reaction Ru(EtCp)2* + O* → Ru(cyclo[C(CH2CH2)CHCHCHCH])(EtCp)* + OH* on Ru(10-11); harmonic transition-state theory on rev-vdW-DF2 (remark: this method missed its lab check on barriers; an adsorbate's ring lies on the surface, and has nearly left its metal); log10 of the site-normalized backward rate constant in s⁻¹ at unit coverages, 300 °C: -17.5